First-principles data

## Mg5Au4Al4 (I4/m)
r2SCAN results
elastic tensor component C11: 121 GPa
elastic tensor component C12: 61.5 GPa
elastic tensor component C13: 65.8 GPa
elastic tensor component C33: 127 GPa
elastic tensor component C44: 39.4 GPa
elastic tensor component C66: 24.7 GPa

## C9H11CdClN6O (P-1)
r2SCAN+rVV10 results
elastic tensor component C45: -0.8 GPa
elastic tensor component C46: -0.2 GPa
elastic tensor component C56: 5.5 GPa

## Y3Sc2Al3 (Immm)
r2SCAN results
elastic tensor component C44: 15.9 GPa
elastic tensor component C55: 63.7 GPa
elastic tensor component C66: 69.7 GPa

## Au6ZnAl (I4/mmm)
r2SCAN results
elastic tensor component C11: 178 GPa
elastic tensor component C12: 115 GPa
elastic tensor component C13: 144 GPa
elastic tensor component C33: 147 GPa
elastic tensor component C44: 43.6 GPa
elastic tensor component C66: 10.8 GPa

## IrGa4Al (I4/mcm)
r2SCAN results
elastic tensor component C11: 176 GPa
elastic tensor component C12: 45.5 GPa
elastic tensor component C13: 82.0 GPa
elastic tensor component C33: 258 GPa
elastic tensor component C44: 17.3 GPa
elastic tensor component C66: 63.9 GPa

## fergusonite YbTaO4 (C2/c)
r2SCAN results
elastic tensor component C46: -6.3 GPa

## AgCrTeO6 (Cc)
r2SCAN results
elastic tensor component C44: 28.3 GPa
elastic tensor component C55: 25.3 GPa
elastic tensor component C66: 47.8 GPa
elastic tensor component C15: 9.1 GPa
elastic tensor component C25: 1.6 GPa
elastic tensor component C35: 8.9 GPa

## Ba3NiTa2O9 (P-3m1)
r2SCAN+U results
elastic tensor component C11: 278 GPa
elastic tensor component C12: 95.6 GPa
elastic tensor component C13: 86.8 GPa
elastic tensor component C33: 291 GPa
elastic tensor component C44: 78.0 GPa
elastic tensor component C14: 11.9 GPa

## Ga4AlSb5 (R3m)
r2SCAN+rVV10 results
elastic tensor component C11: 108 GPa
elastic tensor component C12: 33.6 GPa
elastic tensor component C13: 27.2 GPa
elastic tensor component C33: 114 GPa
elastic tensor component C44: 30.4 GPa
elastic tensor component C14: -9.1 GPa

## Fe9Ga7O24 (P1)
r2SCAN+U results
elastic tensor component C45: 0.0 GPa
elastic tensor component C46: -1.7 GPa
elastic tensor component C56: -1.0 GPa

## Co3Pd4 (C2/m)
r2SCAN results
elastic tensor component C44: 93.2 GPa
elastic tensor component C55: 58.7 GPa
elastic tensor component C66: 94.9 GPa
elastic tensor component C15: -17.4 GPa
elastic tensor component C25: 0.5 GPa
elastic tensor component C35: 31.3 GPa

## KLiPO3F·H2O (P2_1/c)
r2SCAN results
elastic tensor component C44: 20.8 GPa
elastic tensor component C55: 12.6 GPa
elastic tensor component C66: 8.8 GPa
elastic tensor component C15: -2.1 GPa
elastic tensor component C25: 2.5 GPa
elastic tensor component C35: 6.4 GPa

## NbVRhPt (Pmmm)
r2SCAN results
elastic tensor component C44: 135 GPa
elastic tensor component C55: 169 GPa
elastic tensor component C66: 132 GPa

## C7H5KO5S (P-1)
r2SCAN+rVV10 results
elastic tensor component C45: 7.3 GPa
elastic tensor component C46: -1.6 GPa
elastic tensor component C56: -2.7 GPa

## LiEu2IrO6 (P2_1/c)
r2SCAN results
elastic tensor component C46: 3.8 GPa

## ScIrGaAl4 (P4/mmm)
r2SCAN results
elastic tensor component C11: 241 GPa
elastic tensor component C12: 34.2 GPa
elastic tensor component C13: 65.6 GPa
elastic tensor component C33: 205 GPa
elastic tensor component C44: 74.5 GPa
elastic tensor component C66: 46.1 GPa

## TiPtZnAl (F-43m)
r2SCAN results
elastic tensor component C11: 182 GPa
elastic tensor component C12: 154 GPa
elastic tensor component C44: 81.8 GPa

## TlSb3F18 (P-3)
r2SCAN+rVV10 results
elastic tensor component C15: -3.5 GPa

## BiMnSe2I (C2/m)
r2SCAN+rVV10 results
elastic tensor component C11: 61.6 GPa
elastic tensor component C12: 30.9 GPa
elastic tensor component C13: 20.1 GPa
elastic tensor component C22: 82.3 GPa
elastic tensor component C23: 25.0 GPa
elastic tensor component C33: 61.8 GPa

## V3Ru4Zn (Pmmm)
r2SCAN results
elastic tensor component C44: 101 GPa
elastic tensor component C55: 124 GPa
elastic tensor component C66: 116 GPa

## Ni2VO3(PO4) (Cm)
r2SCAN+U results
elastic tensor component C46: 3.2 GPa

## KMo3O6(PO4)2 (P2_1/m)
r2SCAN+U results
elastic tensor component C46: -0.7 GPa

## Sr2FeAl3O8 (P2_1)
r2SCAN+U results
elastic tensor component C44: 47.5 GPa
elastic tensor component C55: 54.1 GPa
elastic tensor component C66: 36.7 GPa
elastic tensor component C15: 6.5 GPa
elastic tensor component C25: -2.6 GPa
elastic tensor component C35: 0.7 GPa

## K2Be2Si3O9 (P2_1/c)
r2SCAN results
elastic tensor component C44: 62.4 GPa
elastic tensor component C55: 45.7 GPa
elastic tensor component C66: 51.3 GPa
elastic tensor component C15: -19.2 GPa
elastic tensor component C25: 1.0 GPa
elastic tensor component C35: -6.2 GPa